Computed values

SevenNet-l3i5 (machine-learned potential) predicts that fluorine on a lattice site in a sheet of C (under +3.2% of biaxial strain in its plane, 1 in 32) has a substitution energy of 4.03 eV.

PET-OMat-S (machine-learned potential) gives a hafnium atom occupying a titanium lattice site in TiVCN in R3m, #160 (1 in 7) a substitution energy of 0.14 eV.

SevenNet-0 (machine-learned potential) gives a nitrogen atom occupying an oxygen lattice site (next to 4 Zn) in ZnCdO2 in P3m1, #156 (1 in 16) a substitution energy of 4.28 eV.

LDA gives an aluminum atom occupying a cobalt lattice site in NiCo2RuSi8 in P4/mmm, #123 (1 in 4) (remark: doubtful: it includes the strain energy of another functional's geometry) a substitution energy of 2.32 eV.